DFT results

the noncentrosymmetric orthorhombic Pca2₁ polymorph of HfO$_{2}$ (film orientation (001), biaxial strain 0%, switching mode uniform, path with polar and spacer layers exchanged) was studied in LDA (remark: the same calculation in r2SCAN+rVV10 missed its lab check; real films switch at far lower fields), where its intrinsic coercive field from the maximum slope of the switching path, forward equals 19.3 MV/cm and its intrinsic coercive field from the maximum slope of the switching path, backward equals 19.3 MV/cm. An In atom (with a share of the trapped electrons; neighbours O at 2.21, 2.22, 2.24, 2.40 and 2.46 Å; nearest metal Zn at 3.02 Å; 2.93 Å from the defect) at interstitial H (charge -1; as a hydroxyl; nearest metals In at 2.6 Å, Zn at 2.6 Å, In at 2.6 Å, Zn at 2.7 Å and In at 2.9 Å) in amorphous In-Zn oxide (In:Zn = 1:1) was studied in r²SCAN (remark: a learned potential made the glass; it may ionize in a larger cell; metals trap two of the electrons, and in HSE06 such forms are almost never as stable as charge +1), where its s-electron gain inside the atomic sphere vs. the same atom with no defect equals 0.10. a free-standing (0001) film of 3 cation layers cut from wurtzite (P63mc) GaN (2×2 cell, with 3 × (OH⁻ added on the positive face and H⁺ added on the negative face) per 35 Å² cell) was studied in one-shot HSE06 on r²SCAN+rVV10 orbitals and geometries (remark: not checked against measurements), where its surface energy (mean of both faces, relative to the crystal and free H2O at 0 K) equals 0.2 J/m2 and its energy relative to bulk wurtzite (P63mc) and isolated H$_{2}$O at 0 K equals 84.0 meV per cation. rock-salt YSe (Fm-3m) (r2SCAN structure) was studied in PBEsol + Boltzmann transport with a constant mean free path (remark: the same calculation in r2SCAN missed its lab check; the lattice has imaginary phonons at 295 K in one or more functionals), where its ordinary R$_{H}$ at 295 K (low-field limit, negative if electron-like) equals -2.24 ×10⁻¹⁰ m³/C. Within harmonic transition-state theory on rev-vdW-DF2, CH$_{3}$CH* → CH$_{3}$* + CH* on N/Ti-terminated TiN(100) (remark: this method missed its lab check on barriers) is found to have a log10(k$_{1}$/s⁻¹), forward step, T = 200 °C of -0.4, a log10(k$_{1}$/s⁻¹), forward step, T = 300 °C of 2.0, a log10(k$_{1}$/s⁻¹), forward step, T = 400 °C of 3.8 and a log10 of the reverse reaction rate per site in s⁻¹ at unit coverages and 300 °C of 5.5. InLuPd (P$\bar{6}$2m, #189) (r2SCAN-optimized geometry) was studied in LAK, where its ⟨v$_{F}$⟩ equals 5.50 ×10⁵ m/s. the gas-phase reaction RuCpCl(CO)2 → RuCp(CO)2 + Cl was studied in a collision-limit estimate on ωB97M(2)//PBE0-D3(BJ) (remark: not checked against measurements), where its log10 k$_{∞}$ (s⁻¹), upper bound, 200 °C equals -19.8, its log10 k$_{∞}$ (s⁻¹), upper bound, 300 °C equals -13.4 and its log10 k$_{∞}$ (s⁻¹), upper bound, 400 °C equals -8.9. Within HSE06-D3(BJ)//r²SCAN+rVV10, bis(ethylbenzene)molybdenum adsorbed on a full inhibitor layer of bis(dimethylamino)dimethylsilane (bound by SiMe2(NMe2)2 + H* → SiC4H12N* + C2H7N; 2.1 per nm²) on amorphous SiO2 with 4.1 OH per nm² (1.45 nm² cell) (remark: not checked against measurements; one patch of a glass that a learned potential made; the slab has a lower form) is found to have an adsorption energy of the intact molecule, negative when bound of -0.76 eV.